Ba4PdAu3 (Pmm2) by r²SCAN -> unscreened plasma energy of free electrons 3.53 eV, least unscreened plasma energy over polarisations 2.59 eV, lowest plasmon 7.26 eV, plasmonic quality −ε1/ε2 at 633 nm 0.12, sunlight absorbed by an opaque piece 51 %, daylight through a 10 nm film 47 %
orthorhombic PuNi (Cmcm, #63) by r²SCAN -> unscreened plasma energy of free electrons 4.00 eV, least unscreened plasma energy over polarisations 3.42 eV, plasmonic quality −ε1/ε2 at 633 nm 0.04, sunlight absorbed by an opaque piece 40 %, daylight through a 10 nm film 19 %, mean interband ε2 from 800 to 2500 nm 38
monoclinic Ti₆CN₃ (P2₁/m, #11) by r²SCAN -> unscreened plasma energy of free electrons 2.33 eV, least unscreened plasma energy over polarisations 1.85 eV, lowest plasmon 14.22 eV, sunlight absorbed by an opaque piece 45 %, daylight through a 10 nm film 26 %, width of hyperbolic range 0.00 eV
hexagonal SrCu₂Ge (P6₃/mmc, #194) by r²SCAN -> unscreened plasma energy of free electrons 4.87 eV, least unscreened plasma energy over polarisations 3.20 eV, lowest plasmon 12.19 eV, plasmonic quality −ε1/ε2 at 633 nm 0.34, sunlight absorbed by an opaque piece 45 %, daylight through a 10 nm film 40 %